{"formula": "a free-standing (-111) film of 5 cation layers cut from monoclinic (P21/c) Hf0.5Zr0.5O2", "case": "Hf and Zr in alternate planes, with 5 H2O taken up on each face per 44 Å² cell", "xc": "r2SCAN+rVV10", "remark": "not checked against measurements", "magnitude of the surface stress f_xy (x along the 6.73 Å cell edge) [N/m]": 0.25}